Computed values

Formula & Symmetry & Case & Theory & Result & measured \\
\hline
rocksalt sodium fluoride & Fm-3m & - & PBEsol+D3(BJ) & theoretical minimum direct band gap 6.412 eV & band gap 11.5 eV \\
Bi2S3 & P31c & +1.6% biaxial strain in the (0001) plane & HSE06 hybrid DFT & theoretical minimum direct band gap 1.944 eV; mh* (harmonic average over directions) 1.339 m0; energy relative to the unstrained structure 1.769 meV/atom; mean biaxial stress (tension positive) 0.725 GPa & Bi2S3 (Pnma): smallest direct gap 1.7 eV (electrodeposited film) \\